DFT results

Crystal & Space group & Method & Threshold energy for direct absorption of 1 per micrometer [eV] & Calculated E$_{onset}$ − E$_{g}$ [eV] & Threshold energy for direct absorption of 10 per micrometer [eV] & α$_{dir}$(589 nm) [per μm] & Ideal solar cell efficiency for a 0.5 μm thick absorber with direct absorption only [%] \\
\hline
magnesium zinc nickel oxide (Mg$_{14}$ZnNiO$_{16}$) & P4/mmm & r²SCAN+U shifted to the HSE06 gap & 5.83 & 0.18 & 5.91 & 0.00 & 0.0 \\
cesium rubidium magnesium bromide (Cs$_{2}$RbMgBr$_{5}$) & Immm & r²SCAN+rVV10 shifted to the HSE06 gap & 5.17 & 0.26 & 6.05 & 0.00 & 0.0 \\
K$_{3}$Mn$_{2}$Br$_{5}$Cl$_{2}$ & I4/mmm & r²SCAN+U+rVV10 shifted to the HSE06 gap & 4.92 & 0.26 & 5.14 & 0.00 & 0.0 \\
La$_{3}$O$_{4}$At & P4/mmm & r²SCAN shifted to the HSE06 gap & 4.17 & 0.33 & 4.97 & 0.00 & 0.0 \\
C5H6N2O2 & Ibam & r²SCAN+rVV10 shifted to the HSE06 gap & 4.48 & 0.02 & 4.49 & 0.00 & 0.0 \\
cobalt fluorosilicate (CoSiF$_{6}$) & R$\bar{3}$ & r²SCAN+U shifted to the HSE06 gap & 6.46 & 1.15 & 7.65 & 0.00 & 0.0 \\
LuGaO3 & P63/mmc & r²SCAN shifted to the HSE06 gap & 4.60 & 0.36 & 5.94 & 0.00 & 0.0 \\
gadolinium neptunium chloride (GdNpCl$_{6}$) & C2 & r²SCAN+rVV10 shifted to the HSE06 gap & 3.66 & 0.01 & 3.88 & 0.00 & 0.6 \\